HSE06 run on TaTcIrAl [P-43m, #215] (remark: doubtful: it includes the strain energy of another functional's geometry) finished: energy relative to the F-43m order = 56.31 meV/atom
LDA run on MgZnC [P4222] (remark: doubtful: it includes the strain energy of another functional's geometry) finished: energy relative to the F-43m order = 92.31 meV/atom
optB88-vdW run on Sc6AlGaO [P4/nmm, #129] (remark: doubtful: it includes the strain energy of another functional's geometry) finished: energy relative to the F-43m order = -0.160 meV/atom
AM05 run on IrRhZnAl [P4_222, #93] (remark: doubtful: it includes the strain energy of another functional's geometry) finished: energy relative to the F-43m order = 2.204 meV/atom
HSE03 run on TaRuCoGa [P-43m, #215] (remark: doubtful: it includes the strain energy of another functional's geometry) finished: energy relative to the F-43m order = -35.55 meV/atom